{"compound": "(11-20) rhombohedral C1 Hf1 N1 Ti1 surface", "space_group": "R-3m", "system": "7.8 Å thick film", "method": "DFT (PBEsol)", "work function [eV]": 3.37}
{"compound": "(111) alpha′-Ag3In surface", "system": "7.2 Å thick film", "method": "DFT (PBE)", "remark": "doubtful", "density of states within about 0.2 eV of the Fermi level [states/eV per atom]": 0.497}
{"compound": "(001) clinopyroxene magnesium metagermanate surface", "space_group": "C2/c", "system": "7.6 Å thick film", "method": "PBE0@PBE", "ionization energy [eV]": 8.34}
{"compound": "beta-indium monoselenide", "method": "PET-OMat-S+D3(BJ) (machine-learned potential)", "volume [Å³/atom]": 29.5}
{"compound": "monoclinic Ge1 N4 Si1 Sn1", "space_group": "P21/m", "system": "neutral Ge_{Sn}, 28-atom cell, chemical potentials of the pure elements", "method": "revPBE+D3(BJ)", "remark": "doubtful: it includes the strain energy of another functional's geometry", "defect formation energy [eV]": -0.59}
{"compound": "InAl2Sb2As", "space_group": "P3m1", "system": "neutral Sb vacancy (next to 3 Al and 1 In), 24-atom cell", "method": "PBE0", "remark": "doubtful", "net spin moment of the cell [μB]": 0.500, "largest spin moment on one atom [μB]": 0.035}
{"compound": "SrCaCd2", "space_group": "Fm-3m", "method": "DFT (PBE)", "energy of mixing from SrCd and CaCd in the Pm-3m structure [meV/atom]": 9.493, "Poisson's ratio (Hill average)": 0.262, "longitudinal speed of sound in a polycrystal [km/s]": 3.220, "transverse speed of sound in a polycrystal [km/s]": 1.830, "elastic Debye temperature [K]": 192.6}
{"compound": "Y2ClF", "space_group": "R3m", "method": "PET-MAD-S 1.6 (machine-learned potential)", "volume [Å³/atom]": 23.8}
{"compound": "orthorhombic Cl2 N2 Ti1 Zr1", "space_group": "Pmm2", "system": "sheet, N = 3 layers", "method": "DFT (PBE)", "remark": "doubtful", "ionization energy [eV]": 5.60}
{"compound": "WMoTe4", "space_group": "Pm", "method": "PBE+D3(BJ)", "lattice constant a [Å]": 6.294, "lattice constant b [Å]": 3.487, "lattice constant c [Å]": 13.40, "density [g/cm³]": 8.929, "mean distance to the nearest neighbour [Å]": 2.738, "β of the conventional cell [°]": 92.17}
{"compound": "trigonal As1 Cd2 Mg1 P1", "space_group": "P3m1", "method": "PET-OMat-S (machine-learned potential)", "volume [Å³/atom]": 21.9}
{"compound": "monoclinic Pb7 S6 Se1", "space_group": "C2/m", "method": "DFT (PBEsol)", "remark": "doubtful", "mean electron mass [m_e]": 0.13}
{"compound": "orthorhombic C1 N1 Ti2", "space_group": "Pmm2", "method": "DFT (PBEsol)", "remark": "doubtful", "density of states within about 0.4 eV of the Fermi level [states/eV per atom]": 0.653}
{"compound": "hexagonal rubidium graphite (RbC8)", "space_group": "P6/mmm", "method": "DFT (PBE)", "remark": "doubtful", "density of states within about 0.4 eV of the Fermi level [states/eV per atom]": 0.208}
{"compound": "orthorhombic Al3 Ni1 Pt1 Rh1", "space_group": "Amm2", "method": "MACE-MPA-0 (machine-learned potential)", "shear modulus (Hill average) [GPa]": 47.18, "Young's modulus (Hill average) [GPa]": 130.4}
{"compound": "(001) tetragonal Ge2 Ir1 Ni1 Pd2 surface", "space_group": "P-4m2", "system": "6.4 Å thick film", "method": "DFT-LDA", "work function [eV]": 4.91}
{"compound": "rhombohedral potassium yttrium tetrafluoride (KYF4)", "space_group": "R-3m", "system": "(11-20) facet, 8.1 Å thick film", "method": "DFT (PBE)", "surface energy [J/m2]": 0.34}
{"compound": "tetragonal C1 N1 Ti4", "space_group": "I-4m2", "method": "DFT (PBEsol)", "density of states within about 0.2 eV of the Fermi level [states/eV per atom]": 0.522}
{"compound": "rhombohedral Al4 P3 Sb1", "space_group": "R3m", "method": "DFT (PBEsol)", "density of states within about 0.2 eV of the Fermi level [states/eV per atom]": 0.047}
{"compound": "WMoS3Te", "space_group": "Pm", "system": "sheet, 2 layers", "method": "PBE0@PBE", "computed smallest direct gap [eV]": 1.881}
{"compound": "monoclinic Mo3 S8 W1", "space_group": "Cm", "system": "sheet, 1-layer-thick film", "method": "HSE06 hybrid DFT", "ionization energy [eV]": 6.30}
{"compound": "β-Si3N4", "space_group": "P63/m", "system": "(0001) surface, 4.4 Å film", "method": "DFT (PBEsol)", "mean distance to the nearest neighbour [Å]": 1.671, "distance between the film's outermost nuclei [Å]": 3.616, "shortest distance between two atoms [Å]": 1.614}
{"compound": "Ga4 S1 Se3", "system": "sheet", "method": "DFT (PBEsol)", "remark": "doubtful", "electron affinity [eV]": 3.90}
{"compound": "B20 MnSi", "space_group": "P213", "system": "(001) surface, 4.5 Å film", "method": "DFT (PBEsol)", "surface energy [J/m2]": 2.42}
{"compound": "SrZrO2", "space_group": "R3m", "method": "DFT (PBEsol)", "shear modulus (Hill average) [GPa]": 34.88, "Young's modulus (Hill average) [GPa]": 90.63, "elastic constant C11 [GPa]": 174.2, "elastic constant C12 [GPa]": 94.43, "elastic constant C13 [GPa]": 24.31}
{"compound": "trigonal Ge1 Si1", "space_group": "P3m1", "method": "RPBE", "computed smallest direct gap [eV]": 0.759}
{"compound": "trigonal C2 Mo3 Si2 Ti1", "space_group": "P3m1", "system": "Fe_{Mo} (site 2 of 3), doped with 16.7% iron", "method": "DFT-LDA", "density of states within about 0.4 eV of the Fermi level [states/eV per atom]": 0.513}
{"compound": "orthorhombic lead selenide (PbSe)", "space_group": "Cmcm", "system": "sheet, N = 3 layers", "method": "HSE06@PBE", "computed band gap [eV]": 1.43, "experimental value": "bulk PbSe (Fm-3m): band gap 0.28 eV (300 K)"}
{"compound": "monoclinic Cd3 S2 Se2 Zn1", "space_group": "Cm", "method": "r2SCAN meta-GGA", "computed smallest direct gap [eV]": 1.219}
{"compound": "trigonal sulfur (S)", "space_group": "P3121", "system": "Sb_{S}, substitution level 1/27", "method": "DFT (PBE)", "lattice constant a [Å]": 5.191, "lattice constant c [Å]": 4.434, "mean distance from the doped site to its 2 nearest neighbours [Å]": 2.461, "change in volume per atom [%]": 3.856}
{"compound": "trigonal Pt3 S2 Se8 Zr2", "space_group": "P-3m1", "method": "PBE+D3(BJ)", "density of states within about 0.4 eV of the Fermi level [states/eV per atom]": 0.193}
{"compound": "(110) B2 cesium chloride surface", "system": "17.3 Å thick film", "method": "revPBE", "computed smallest direct gap [eV]": 4.439, "experimental value": "bulk CsCl (CsCl type, Pm-3m): band gap 8.3 eV (mostly low-temperature values)"}